DFT results

Crystal & Space group & Case & Method & Remark & Result \\
\hline
Nb$_{5}$B$_{6}$ & Cmmm, orthorhombic & averaged over crystal orientations, single-crystalline, specularity p = 0, a axis shorter than b & PBEsol + a Boltzmann size-effect model & not checked against measurements; its bulk resistivity comes from a calculation that missed its lab check & line resistivity at 295 K (5 nm CD, aspect ratio 1) 35.8 μΩ·cm; line resistivity at 295 K (10 nm CD, aspect ratio 1) 23.3 μΩ·cm; line resistivity at 295 K (20 nm CD, aspect ratio 1) 17.0 μΩ·cm; line resistivity at 295 K (50 nm CD, aspect ratio 1) 13.3 μΩ·cm \\
Lu$_{2}$Ni$_{2}$In & Cmmm, orthorhombic & (010) top surface, in-plane current perpendicular to [001], single crystal, fully diffuse surfaces, setting with a < b & r2SCAN + a Boltzmann size-effect model & not checked against measurements; its bulk resistivity comes from a calculation that missed its lab check & line resistivity at 295 K (5 nm CD, aspect ratio 1) 19.3 μΩ·cm; line resistivity at 295 K (10 nm CD, aspect ratio 1) 14.6 μΩ·cm; line resistivity at 295 K (20 nm CD, aspect ratio 1) 12.3 μΩ·cm \\